First-principles data

ωB97M-V//r²SCAN+rVV10 run on bulk GaF3 (R-3c), etch reaction GaF3(s) + NH3(g) → GaF3(NH3)(g) (remark: only r2SCAN+rVV10 has a lab check's verdict) finished: overall reaction energy per atom removed = 1.09 eV
r²SCAN+rVV10 run on Si(001)-(2×1)-Cl surface, reaction PH3(g) + Cl* → PH2* + HCl(g) (exchange with a surface group; the two bonds swap partners) at a surface Ge atom next to Ge, 2.36 nm² cell finished: zero-point correction to the activation barrier (from the adsorbed state) = -0.06 eV, zero-point correction to the transition-state energy (relative to the separated reactants) = -0.03 eV, zero-point correction to the adsorption energy before reaction = 0.03 eV, zero-point correction to the reaction energy (from the separated reactants to the separated products) = -0.01 eV
RPBE//rev-vdW-DF2 run on CH2CH(a) → CH2(a) + CH(a) on the ruthenium (0001) surface (remark: not checked against measurements) finished: reaction energy (each species adsorbed separately) = -0.27 eV
r²SCAN+rVV10 run on clean silicon (001) 2×1 surface with one phosphorus atom just beneath the site, reaction SiH3CH3(g) → SiH2CH3* + H* (dissociative adsorption) at the two atoms of one dimer (bare Si and bare Si), 2.36 nm² cell finished: Si-Si distance at the transition state (a bond that the reaction forms) = 2.88 Å, H-Si distance at the transition state (a bond that the reaction forms) = 1.59 Å, Si-H distance at the transition state (a bond that the reaction breaks) = 1.76 Å, lower bound on the transition state's imaginary frequency = 157 cm-1
HSE06 + Boltzmann transport with a constant mean free path run on CaGa4 (I4/mmm), r2SCAN structure (remark: the same calculation in r2SCAN missed its lab check; so anisotropic that a polycrystal's value can lie far from the mean) finished: apparent carrier density from the size of the mean Hall coefficient at 295 K = 1.23 ×10²² cm⁻³, Hall mobility at 295 K per nm of mean free path = 2.38 cm²/(V s)
one-shot HSE06 on r²SCAN+rVV10 orbitals and geometries run on freestanding (100)-oriented HfO2 thin film 6 cation layers thick, cut from the ferroelectric orthorhombic Pca2_1 phase, polar axis c, at -3% biaxial strain, bare (remark: not checked against measurements; the k-mesh can miss a band edge) finished: ionisation energy (mean of both faces) = 8.74 eV, electron affinity (mean of both faces) = 3.06 eV, calculated band gap (counting any surface states) = 5.68 eV
r²SCAN on r²SCAN+rVV10 geometries run on clean Mo(110) surface, C atom (bonded to 3 H and N; one of 8 alike) of intact adsorbed Ti(NMe2)4, coverage 0.89 per nm² finished: Bader charge of C (ground state) = 0.32 e, range of the initial-state C 1s shifts over the like atoms (highest less lowest) = 0.50 eV
r²SCAN + transition-state theory with r²SCAN vibrations run on palladium monosilicide (Pnma), V_{Si} defect (remark: this method missed its lab check on diffusion in compounds) finished: log10 of the defect's own diffusion coefficient in cm²/s at 300 °C (along b) = -9.9
BEEF-vdW on rev-vdW-DF2 geometries run on bare Cu(100) surface, ordered monolayer of the thiol C18H38S (R-SH → RS* + ½ H2, R = octadecyl), 4.51 molecules per nm², 2 per cell (remark: not checked against measurements) finished: work function of the uncoated surface = 4.73 eV
binary-encounter-Bethe (BEB) theory on Hartree-Fock orbitals with an ωB97M-V threshold run on gaseous AlH(SH), name: hydrido(sulfanyl)aluminium (remark: not checked against measurements) finished: peak total electron-impact ionization cross section = 8.14 Å², electron energy at the peak of the ionization cross section = 54 eV
hybrid DFT (HSE06) run on θ-alumina, N_{O}-V_{Al}, in its lowest form at each charge (remark: not checked against measurements) finished: transition level above valence band (0/-2) = 2.63 eV, pressure coefficient of the transition level's height above the valence band (0/-2) = -8 meV/GPa, pressure coefficient of the transition level's depth below the conduction band (0/-2) = 53 meV/GPa
ωB97M-V//ωB97X-D3(BJ) run on gas-phase dissociative ionization e⁻ + AsH(NHMe)2 → AsH(NHMe) + NHMe⁺ (rearranged) + 2 e⁻ (remark: not checked against measurements) finished: thermochemical threshold energy at 0 K = 8.52 eV
HSE06 on r²SCAN geometries run on low-density amorphous structure of InGaZnO4 at 5.24 grams per cubic centimetre, O atom (bonded to 2 In and 2 Ga; 3.05 Å from the defect) at interstitial H (charge -1; as H on metal; nearest metals In at 1.7 Å, Ga at 3.1 Å, Ga at 3.5 Å, Zn at 3.7 Å and Ga at 3.7 Å) (remark: such values missed their lab check; a learned potential made the glass; usually not the lowest form at this charge) finished: quadrupole coupling C_Q of ¹⁷O = -2.73 MHz
harmonic transition-state theory on optB88-vdW//rev-vdW-DF2 run on surface reaction TaNI4(a) → TaNI3(a) + I(a) on the N termination of ε-TaN(10-11) (remark: the same calculation in rev-vdW-DF2 missed its lab check on barriers) finished: log10 of the forward rate constant in s⁻¹ (200 °C) = 12.2, log10 of the forward rate constant in s⁻¹ (300 °C) = 12.2, log10 of the forward rate constant in s⁻¹ (400 °C) = 12.2, log10 of the backward rate constant in s⁻¹ (300 °C, per site at unit coverages) = 1.8
HSE06 ΔSCF on r²SCAN geometries run on glassy In2O3, In atom (neighbours O at 2.04, 2.11, 2.11, 2.14 and 2.17 Å; nearest metal In at 3.10 Å; 2.07 Å from the defect) at an O vacancy (charge +2; the missing O was bonded to 3 In; nearest metals In at 2.1 Å, In at 2.1 Å, In at 2.3 Å, In at 3.5 Å and In at 3.6 Å) (remark: not checked against measurements; a learned potential made the glass; includes a lasting rearrangement of the glass; without the cell's charged background, about 0.2 eV higher per unit of positive charge) finished: core-level In 3d binding-energy shift (relative to its element's mean in the defect-free film) = -0.17 eV
B2GP-PLYP-D3(BJ)//ωB97X-D3(BJ) run on dissociative electron attachment to gas-phase GeH2(SiH3) yielding H⁻ and GeH(SiH3) (remark: not checked against measurements) finished: thermochemical threshold energy at 0 K = 2.02 eV
ωB97M(2)//PBE0-D3(BJ) run on the gas-phase reaction Hf(OEt)4 + H2O → Hf(OH)(OEt)3 + EtOH (remark: not checked against measurements; the saddle lies below the separated products; the reactants first form a complex; the barrier from the reactants' complex may be much higher) finished: activation enthalpy at 298 K (one step, from separated reactants) = -11.6 kJ/mol
ωB97M-V//ωB97X-D3(BJ) run on gas-phase abstraction reaction of SiH3CH3 with OH to give SiH2CH3 and H2O finished: reaction enthalpy at 298 K = -98.4 kJ/mol, Gibbs energy of reaction at 100 °C and 1 bar = -105.0 kJ/mol, Gibbs energy of reaction at 200 °C and 1 bar = -106.7 kJ/mol, Gibbs energy of reaction at 300 °C and 1 bar = -108.4 kJ/mol, Gibbs energy of reaction at 400 °C and 1 bar = -110.0 kJ/mol
optB88-vdW//rev-vdW-DF2 run on reaction Ti(N(CH3)2)2Cl2* → Ti(CH3NCH2)(N(CH3)2)Cl2* + H* on Al-terminated γ-TiAl(110) (remark: the same calculation in rev-vdW-DF2 missed its lab check) finished: activation barrier from the adsorbed reactant = 1.42 eV, energy of the transition state relative to the gas-phase reactant = -0.99 eV
harmonic transition-state theory on r²SCAN+rVV10//rev-vdW-DF2 run on CH2NH(ads) → CH2(ads) + NH(ads) on mixed-terminated (Al/Rh) RhAl(110) (remark: the same calculation in rev-vdW-DF2 missed its lab check on barriers) finished: log10 of the forward rate constant in s⁻¹ (200 °C) = 3.5, log10 of the forward rate constant in s⁻¹ (300 °C) = 5.2, log10 of the forward rate constant in s⁻¹ (400 °C) = 6.5, log10 of the backward rate constant in s⁻¹ (300 °C, per site at unit coverages) = 2.8, log10 of the reaction probability per collision from the gas (300 °C) = -0.2
one-shot HSE06 on r²SCAN+rVV10 orbitals and geometries run on slab model of the cubic ZrO2 (110) surface (Fm-3m, free-standing, 12 cation layers), bare, held to its symmetry (remark: not checked against measurements) finished: energy of the crystal that it was cut from relative to the bulk monoclinic (P21/c) phase = 174.4 meV per cation
r²SCAN+rVV10 run on 2H-tungsten diselenide (P6_3/mmc), Ce_{W} defect (remark: this charge state isn't settled) finished: Bader charge of the Ce atom (defect charge 0) = 1.57 e
ωB97X-D3(BJ) run on gaseous YS⁺, singlet, cation of: yttrium monosulfide finished: zero-point energy = 0.036 eV, harmonic wavenumber = 583 cm-1
r²SCAN ΔSCF on r²SCAN+rVV10 geometries run on clean Ge(100)-p(2×2) surface with asymmetric dimers, C atom (bonded to 3 H and O) of intact adsorbed MeOH, coverage 0.78 per nm² (remark: not checked against measurements; less sure, as electrons probably drifted into a level that the hole pulls down) finished: core-level C 1s binding-energy shift (relative to C bonded to 3 H and O in gaseous MeOH) = -0.76 eV, final-state (screening) part of the C 1s shift (relative to C bonded to 3 H and O in gaseous MeOH) = -2.33 eV